Simulation summary

orthorhombic BiInS3 [Ama2] was studied in r2SCAN+rVV10, where its field gradient Vzz (Bi) equals 4.22 ×10²¹ V/m², its field gradient's asymmetry (Bi) equals 0.61, its quadrupole coupling size (Bi) equals 43.0 MHz, its highest NQR line (Bi) equals 6.95 MHz, its field gradient Vzz (In) equals 9.58 ×10²¹ V/m² and its field gradient's asymmetry (In) equals 0.27.
orthorhombic BaHf2CuP4 [Cmcm] was studied in r2SCAN, where its interband ε2 (3 eV) equals 11 and its interband ε2 (5 eV) equals 9.1.